DFT results

formula; space group; method; bulk modulus B [GPa]
Cu2ZnSnSe3S; P1, #1; r²SCAN; 67
Y6NiTe5; C2/m, #12; r²SCAN+rVV10; 54